DFT results

- ferroelectric lithium tantalate in R3c, Sc(Ta): DFT-r2SCAN (remark: this charge state isn't settled) d_min(Sc–O), q = -2 2.04 Å, off-center distance of the Sc dopant, charge state -2 0.00 Å
- HZO (HfZrO4) in P-1, Sc(Hf), ordered phase of the alloy: DFT-r2SCAN (remark: this charge state isn't settled) d_min(Sc–O), q = +2 2.07 Å, off-center distance of the Sc dopant, charge state +2 0.33 Å